{"compound": "GaAl7N8", "space_group": "Cm", "system": "K on Ga's site, an ordered alloy", "method": "DFT (r2SCAN)", "nearest-neighbor K-N distance (charge state -1) [Å]": 2.26, "magnitude of the K displacement from its lattice site for defect charge -1 [Å]": 0.18, "nearest-neighbor K-N distance (charge state -2) [Å]": 2.36, "magnitude of the K displacement from its lattice site for defect charge -2 [Å]": 0.13}